[r²SCAN with HSE06 band edges] Sc2(CN2)3 (R-3c), interstitial Li (remark: further charges may be stable): reorganization energy for hole capture by the q = 0 defect = 0.39 eV, ⟨ħω⟩ (h⁺ capture, initial q = 0) = 93 meV, lower-bound Huang-Rhys factor for capture of a hole by the defect with charge 0 = 4.2, classical hole capture barrier (q = 0) = 8.56 eV, luminescence band maximum for radiative capture of a hole by the defect with charge 0 = 3.67 eV, emission bandwidth at 300 K for hole capture by a center of charge 0 = 0.46 eV
[r2SCAN] IrMg3Zn2 (#10): Ir-site V_zz = -9.23 ×10²¹ V/m², iridium electric field gradient (EFG) asymmetry parameter = 0.67, modulus of the iridium nuclear quadrupole coupling e²Qq/h = 182 MHz, highest nuclear quadrupole resonance frequency of iridium = 97.7 MHz
[HSE06] CeTa2VO8 (C2/m): calculated min. direct gap = 1.46 eV
[DD-RSH-CAM] AsP5 (#8), O atom occupying a P lattice site (O(P)), site 2a at 0.26 0 0.14 (remark: further charges may be stable): (0/-) thermodynamic transition level above the valence band edge = 0.10 eV, (0/-) thermodynamic transition level below the conduction band edge = 0.62 eV
[r2SCAN] IrU (#63), Ir-193 Mossbauer data: iridium quadrupole splitting Δ = -3.38 mm/s, Ir-site V_zz = -20.1 ×10²¹ V/m², iridium electric field gradient (EFG) asymmetry parameter = 0.76
[HSE06] Ag2BeGeSe4 (#82), Ge vacancy (V(Ge)): (2+/0) thermodynamic transition level above the valence band edge = 0.51 eV, (2+/0) thermodynamic transition level below the conduction band edge = 1.19 eV
[r²SCAN with spin–orbit coupling] Cr6Mn2V (#12): Mn orbital magnetic moment (spin quantization axis along [1 0 −0.39]) = 0.006 μ_B, Mn orbital moment for magnetization along the b axis = 0.007 μ_B
[r²SCAN+rVV10 shifted to the HSE06 gap] AgF11Pd2 (#72): direct absorption coefficient at 589 nm = 2.9 per μm
[r2SCAN] Pt2Si2Y (#139): width of the photon-energy range with hyperbolic dispersion = 0.00 eV
[r²SCAN+rVV10] Cs5PtSb2 (#166): Pt-site V_zz = -35.7 ×10²¹ V/m², platinum electric field gradient (EFG) asymmetry parameter = 0.00
[r²SCAN with spin–orbit coupling] AsPd2 (#36), conduction electrons (remark: The undoped crystal's own electrons and holes change the coefficient by 10 μV/K or more up to 10²¹ per cm³ at 300 K, up to 10²¹ at 600 K and up to 10²¹ at 900 K, and the second set's often at heavier doping and lower temperature too. Those values hang on the overlap, and on giving electrons and holes the same relaxation time. r2SCAN can close a real gap. HSE06 gives these bands no gap): absolute Seebeck coefficient S(T = 600 K) at doping level N = 1e+20 cm⁻³ = -5 uV/K
[r2SCAN] F6LiOs (#148), Os-189 Mossbauer data: osmium nuclear quadrupole coupling e²Qq = -0.67 mm/s, Os-site V_zz = -0.94 ×10²¹ V/m², osmium electric field gradient (EFG) asymmetry parameter = 0.06